Simulation summary

RPBE//r²SCAN+rVV10 predicts that the etch step (*N)SiF3 + Cl(g) → *N• + SiClF3(g) (Cl• breaking the last Si-N back bond, from the Si side; once the site has reacted with 2 HF) on (0001)-oriented β-Si3N4 with a mixed surface termination of F (6.0 per nm²) and NH (6.0 per nm²) (1.50 nm² slab cell) (remark: not checked against measurements; without the halogen atom's spin-orbit coupling) has an initial-state adsorption energy E_ads (negative values indicate binding) of -0.24 eV, an E_rxn, isolated reactants to isolated products of -0.81 eV and a reaction energy before product desorption, relative to the separated reactants of -0.66 eV.
LAK on r²SCAN geometries predicts that an O atom (bonded to 3 Ga and 1 Zn; 2.91 Å from the defect) at interstitial H (charge -1; as a hydroxyl; nearest metals Ga at 2.4 Å, Ga at 2.6 Å, Ga at 2.8 Å, Ga at 2.9 Å and Ga at 3.1 Å) in amorphous Ga-Zn oxide (Ga:Zn = 2:1) (remark: such values missed their lab check; a learned potential made the glass; metals trap two of the electrons) has an electric quadrupole coupling constant C_Q of the O-17 nucleus of 4.77 MHz.
r²SCAN+rVV10 gives the band of the bend of CH bonded to two C and Ru (mixed with the C-C stretch of CH bonded to two C and Ru; the 4th highest in wavenumber of 6 such; 2 modes per cell) at the reacting site after the step RuCp2 → Ru(C5H5)* + C5H5* on clean Mo(110) (1.1 nm² per periodic cell) (remark: not checked against measurements; the product may have lower forms) a surface-normal component of the infrared intensity per cell of 0.0 km/mol.
HSE06-D3(BJ)//r²SCAN+rVV10 predicts that the etch step (*O)SiF(CH3)2 + HF(g) → *OH + SiF2(CH3)2(g) (HF breaking the last Si-O back bond) on single-silanol-terminated (101) surface of α-cristobalite SiO2 with a hydroxyl density of 4.9 nm⁻² (A_cell = 1.63 nm²) has a computed band gap of the thin slab before the reaction step, including surface states of 7.30 eV, an energy of the highest occupied state of the initial slab, referenced to vacuum of -8.40 eV, a lowest unoccupied level of the slab relative to the vacuum level before reaction of -1.10 eV, a computed transition-state bandgap of the thin slab with surface states of 7.34 eV, a computed thin-slab band gap including surface states after the reaction step and removal of any gaseous product of 7.75 eV and a highest occupied eigenvalue of the reacted slab, referenced to the vacuum level, with no gas-phase products present of -9.19 eV.
r²SCAN predicts that Ga on Zr's site in monoclinic ZrO2 (space group P21/c) (net spin 2 μB at charge +1 and 1 μB at charge 0, in a metastable form at charge +1) (remark: the same atoms are lower as another defect; one charge would lose its carrier to a band; from an extrapolated curve; such values missed their lab check) has a Franck–Condon relaxation energy in charge state +1 after a vertical transition from charge state 0 of 0.59 eV and a Huang–Rhys factor S for relaxation in charge state +1 from the geometry of charge state 0 of 14.
optB88-vdW//rev-vdW-DF2 predicts that the elementary step CH3C(C)O* → O* + CH3CC* on an Si-terminated MnP-type RhSi(011) slab (lattice setting b < a < c) carrying 15.2 preadsorbed Si per nm² (slab cell with a surface area of 1.58 nm²) (remark: the same calculation in rev-vdW-DF2 missed its lab check on clean surfaces' barriers; the barrier may be too high, as the path starts above the reactants' lowest state; the surface itself rearranges) has a reverse reaction barrier with respect to separately adsorbed products of 1.87 eV.
harmonic transition-state theory on rev-vdW-DF2 gives CHCF(ads) → CCF(ads) + H(ads) on the Ir(100) surface (remark: this method missed its lab check on barriers) a log10(k1/s⁻¹), forward step, T = 200 °C of 2.2, a log10(k1/s⁻¹), forward step, T = 300 °C of 4.2, a log10(k1/s⁻¹), forward step, T = 400 °C of 5.6, a log10 of the site-normalized backward rate constant in s⁻¹ at unit coverages, 300 °C of 6.9 and a log10 of the reactive sticking coefficient at 300 °C of 0.0.
RPBE//r²SCAN+rVV10 gives the etch step Cl2(g) → Cl (held as an anion, near the surface but with no covalent bond to it) + Cl (on 1 Se) (Cl2 breaking its Cl-Cl bond) on monolayer WSe2 (A_cell = 1.51 nm²) (remark: not checked against measurements) an activation barrier relative to the adsorbed reactants of 1.35 eV, a ΔETS vs. isolated reactants of 1.38 eV and an energy barrier for the reverse reaction of 0.21 eV.
r²SCAN with HSE06 band edges gives Ir on Si's site in ZrSiO4 (space group I41/amd) (remark: spin-orbit coupling matters here, and is left out; less sure for a partly filled d or f shell; an unsure finite-size correction; a charge may not be stable; the host's gap may be too narrow) a transition level (-3/-4) above Ev of 5.12 eV and a transition level (-3/-4) below Ec of 1.33 eV.
ωB97M-V/SMD//B3LYP-D4 with no outer waters and a literature proton hydration energy gives the formation of neutral [Ru(NO3)2(OH)(H2O)3] and H⁺ from the [Ru(NO3)2(H2O)4]⁺ cation in water (ligand, in any protonation state: nitrate) (remark: this method missed its lab check; the method's mean absolute error on like measurements is 4.1 log units) a negative base-10 logarithm of the acid dissociation constant at 25 °C of -3.4 and a standard Gibbs free energy of reaction at 25 °C of -19.4 kJ mol⁻¹.
LAK on r²SCAN geometries predicts that a Zn atom (bonded to 4 O; 2.70 Å from the defect) at interstitial H (charge -1; as a hydroxyl; nearest metals Zn at 2.6 Å, Zn at 2.7 Å, Zn at 2.9 Å, Ga at 3.0 Å and In at 3.2 Å) in amorphous multicomponent oxide with In, Ga and Zn cations in a mole ratio of 1:3:6 (remark: such values missed their lab check; a learned potential made the glass; it may ionize in a larger cell; metals trap two of the electrons, and in HSE06 such forms are almost never as stable as charge +1) has a C_Q(⁶⁷Zn) of -11.1 MHz.
PBEsol gives diffusion of the Ni self-interstitial along the coincidence interface of Si-terminated NiSi2(111) with O-terminated α-quartz SiO2(0001) (7:4 lattice match, 19.1° rotation, strains of 2.4% and 2.4% in SiO2) (remark: the same calculation in r2SCAN missed its lab check; an idealized interface) a migration barrier Em, [-101] direction of 1.73 eV and a migration barrier Em, [1-21] direction of 1.73 eV.
r²SCAN predicts that Si substituting for Co at the coincidence interface of B20 CoSi(001) with Ti(0001) (area per antisite 1.15 nm², commensurate at 6:15 surface cells, twist angle of 0°, in-plane strains of 3.4% and -0.5% in Ti) (remark: not checked against measurements; an idealized interface, with no sites tried inside the Ti; the partner has distorted; r2SCAN probably overstates its magnetism; a lower, rearranged form isn't counted; may not be fully relaxed; the host has moments that may be an artifact; the interface was relaxed in a higher electronic state) has an E_seg at the most stable segregation site, relative to a substitutional site in bulk CoSi (negative if bound) of -1.83 eV.
optB88-vdW//rev-vdW-DF2 gives the reaction ZrCl4(g) + 4 SiH3N(CH3)2(g) → ZrSi2(s) + 4 CH3NCH2(g) + 2 SiCl2(g) + 8 H2(g) (remark: this method missed its lab check, putting depositions too far uphill) a ΔE_elec of reaction of 9.04 eV, a ΔrG at 200 °C, pi = 1 bar for every gas of 2.62 eV, a ΔrG at 300 °C, pi = 1 bar for every gas of 1.50 eV and a ΔrG at 400 °C, pi = 1 bar for every gas of 0.36 eV.
harmonic transition-state theory on rev-vdW-DF2 gives the reaction H2* + Cl* → HCl* + H* on Si-terminated TaSi2(10-12) precovered with 9.2 Cl per nm² (slab cell with a surface area of 1.53 nm²) (remark: this method missed its lab check on clean surfaces' barriers; the surface itself rearranges; the layer rearranges into a lower form than its reference; the layer rearranges into a higher form than its reference, and a lower one may exist; an adsorbed state may be short-lived; the layer has a lower arrangement that the search missed; may include a further rebuilding of the surface; the layer is metastable) a log10 of the site-normalized forward rate constant in s⁻¹ at unit coverages, 200 °C of -3.5, a log10 of the site-normalized forward rate constant in s⁻¹ at unit coverages, 300 °C of -1.3 and a log10 of the site-normalized forward rate constant in s⁻¹ at unit coverages, 400 °C of 0.3.
HSE06 predicts that interstitial H near the interface of GeO2 on Ge(001) (0.3 Å into the amorphous GeO2 from interface 2, bonded to 1 O at charge +1, bonded to 1 Ge at charge -1, Fermi level at the VBM of Ge, against H2 molecules) (remark: one site in one model; its rebonding leaves an atom further out short of a bond; not checked against measurements) has a defect formation energy E_f for q = 0 of 1.18 eV and a defect formation energy E_f for q = -1 of 1.54 eV.
r²SCAN gives a Zn atom (bonded to 4 O; 3.54 Å from the defect) at an O vacancy (charge 0; the missing O was bonded to 2 In, 1 Ga and 1 Zn; nearest metals Ga at 2.2 Å, Zn at 2.2 Å, In at 2.3 Å, In at 2.6 Å and In at 3.0 Å) in amorphous multicomponent oxide with In, Ga and Zn cations in a mole ratio of 2:1:1 (remark: such values missed their lab check; a learned potential made the glass; includes a lasting rearrangement of the glass) a C_Q(⁶⁷Zn) of 18.8 MHz and a ηQ of 0.46.
RPBE//rev-vdW-DF2 predicts that *AlH(CH3)2 decomposition to *AlH(CH3) + *CH3 over the Al-terminated (110) facet of Al3Ta already covered by 17.9 Ta adatoms per nm² (slab cell with a surface area of 1.4 nm²) (remark: the barrier may be too high, as the path starts above the reactants' lowest state; further bonds break past the saddle) has an apparent activation energy relative to the gas-phase reactant of -2.35 eV and a transition-state energy relative to that on the clean surface, both referenced to the gas phase of -1.83 eV.
HSE06 (partly with r²SCAN force constants) + T-matrix predicts that the La_Al defect in zincblende AlP (charge-neutral) (remark: not checked against measurements; from a small supercell, whose images affect the defect strongly) has a lowest resonance frequency in phonon scattering from the phase shifts, including broad resonances of 1.3 THz.
r²SCAN+rVV10//rev-vdW-DF2 gives the reaction CH2C(CH2)N* → CH2CN* + CH2* on Ni/Si-terminated NiSi(111) precovered with 2.6 Ni per nm² (1.16 nm² cell) (remark: not checked against measurements) a reaction energy E_rxn, non-interacting separate adsorbates of 0.15 eV.
PBEsol gives the band of the Si-Si stretch of SiH3 bonded to Si (mixed with the Si-Si stretch of SiH2 bonded to two Si; motion of the slab's own bonds; one mode per cell) at the reacting site before the step Si2H5* → SiH* + SiH4(g) (at two bonded surface atoms (Si-Si2H5 and Si-H)) on otherwise H-saturated Si(110) surface (1.3 nm² per periodic cell) (remark: less sure, as it couples to atoms that were held) a harm. freq. of 400 cm⁻¹.
r²SCAN predicts that PdSi (space group Pnma, No. 62) (MnP prototype, b < a < c setting, [010] tensile loading, other stresses relaxed to zero) (remark: past the first instability in r2SCAN) has a min. phonon freq. (15% tensile strain, small-supercell q-points, excl. Γ acoustic modes, imaginary if < 0) of 0.57 THz and a min. phonon freq. (17.5% tensile strain, small-supercell q-points, excl. Γ acoustic modes, imaginary if < 0) of -0.99 THz.
r²SCAN predicts that an O atom (bonded to 3 Ga; 3.66 Å from the defect) at interstitial H (charge +1; as a hydroxyl; nearest metals Ga at 2.4 Å, Zn at 2.5 Å, Ga at 3.1 Å, Ga at 3.2 Å and Ga at 3.3 Å) in amorphous multicomponent oxide with In, Ga and Zn cations in a mole ratio of 1:4:1 (remark: such values missed their lab check; a learned potential made the glass; includes a lasting rearrangement of the glass) has an electric quadrupole coupling constant C_Q of the O-17 nucleus of 5.63 MHz and a ηQ of 0.47.
rev-vdW-DF2 predicts that a single Pb adatom on TiN(111), with a full layer of NH in the places of the next N (remark: the same calculation in r2SCAN+rVV10 missed its lab check on barriers; an idealized termination) has an activation energy for adatom hopping along the easiest direction of 0.340 eV.
r²SCAN gives the 13 non-hydroxyl O atoms (those within 4 Å of the defect) at interstitial H (charge +1; as a hydroxyl; nearest metals Zn at 2.4 Å, Zn at 2.5 Å, Zn at 2.5 Å, Zn at 2.6 Å and Zn at 2.6 Å) in amorphous indium zinc oxide with an atomic In:Zn ratio of 1:5 (remark: not checked against measurements; a learned potential made the glass; includes a lasting rearrangement of the glass; without the cell's charged background, about 0.2 eV higher per unit of positive charge) a mean initial-state ΔEB(O 1s) relative to the same atoms with no defect of -0.03 eV.
DD-RSH-CAM predicts that the Pt_i defect in ordered In0.25Al0.75As (space group P-43m, No. 215) (atomically ordered alloy) (remark: a lower state may be missing; a charge may not be stable; this method missed its lab check) has a minimum stable charge state of -1 e.
RPBE//rev-vdW-DF2 predicts that the reaction CoCp(CO)2(g) + 4 SiH3Cl(g) → CoSi2(s) + CpH(g) + 2 SiCl2(g) + 2 CO(g) + 11/2 H2(g) (remark: this method missed its lab check, putting depositions too far uphill) has a ΔE_elec of reaction of 2.79 eV, a ΔrG at 200 °C, pi = 1 bar for every gas of -0.78 eV, a ΔrG at 300 °C, pi = 1 bar for every gas of -1.45 eV and a ΔrG at 400 °C, pi = 1 bar for every gas of -2.12 eV.
ωB97M-V/SMD//B3LYP-D4 predicts that the aqueous oxidation of the Si-H bond of SiH2(CH3)-H (a cluster model of hydrogen-rich SiC or SiCO) by HO2⁻ (3 additional explicit water molecules, 1 M etchant, stepwise oxidation) (remark: this method missed its lab check) has an electronic energy of the pre-reaction complex with respect to the separated reactants of -15.5 kJ mol⁻¹, an electronic energy ΔE of the first TS (formation of the silicon-oxygen bond) with the isolated reactants as zero of -12.3 kJ mol⁻¹, an electronic energy ΔE of the addition intermediate referenced to the free reactants of -19.4 kJ mol⁻¹, a relative electronic energy of TS2 (H-O forming, Si-H breaking, O-O breaking, H transfer) vs. separated reactants of 40.0 kJ mol⁻¹ and an electronic energy ΔE of the product complex referenced to the free reactants of -476.3 kJ mol⁻¹.
r²SCAN on HSE06 geometries predicts that the Al_B-B_N complex in h-BN (space group P63/mmc, No. 194) (at the measured lattice, charge +1, spin 1/2, about Cs symmetry, nucleus: B with 2 B at 1.59 to 1.60 Å, part of the defect and with the most spin) has a boron-11 quadrupole coupling constant (QCC) of -6.11 MHz and a spin density integrated over the atom's Voronoi cell of 0.487 electrons.
a mean-field microkinetic model on r²SCAN+rVV10//rev-vdW-DF2 (worse than guessing on published processes) gives thermal ALD of CuAl2 on Al-terminated θ-CuAl2(001) from Cu(P(CH3)3)(acac), then AlH3(N(CH3)3) (doses: 10 Pa for 2 s then 100 Pa for 10 s, with 5 s purges, acac: acetylacetonate) (remark: this model missed its lab check; the precursor already loosens a ligand as it lands; the model has no sink for the precursor's carbon, so any that stays limits growth; saturation is unsure, as dense layers rebuild the surface; the cycles deposit an excess of the co-reactant's metal, off the film's composition, with solid Al2O3 favoured; the co-reactant alone keeps depositing its own metal; not yet steady) a net areal density of Al atoms added per cycle at 100 °C of 210 atoms/nm² and a net areal density of Cu atoms added per cycle at 100 °C of 1.0 atoms/nm².
r²SCAN+rVV10 on rev-vdW-DF2 geometries gives an ordered monolayer of C6H6O (R-OH → RO* + ½ H2, R = phenyl) on clean Al(111) (areal density 4.84 nm⁻², 2-molecule supercell) (remark: this kind of calculation missed its lab check; such changes were mostly too negative; a thicker slab binds a little more weakly) a work function difference (coated minus uncoated) of -0.28 eV.
r²SCAN predicts that Ir hopping between interstitial positions in Mo3Si (space group Pm-3n, No. 223) (remark: not checked against measurements) has an activation energy for migration in three dimensions of 1.49 eV and a solution energy at the highest saddle point, relative to bulk Ir of 7.27 eV.